Computed values

| formula | space group | method | mean Bader basin volume (K) [Å³] | mean Bader basin volume (H) [Å³] | mean Bader basin volume (Br) [Å³] |
|---|---|---|---|---|---|
| trigonal K3H2Br | P-3m1, #164 | r2SCAN+rVV10 | 23.6 | 23.0 | 43.0 |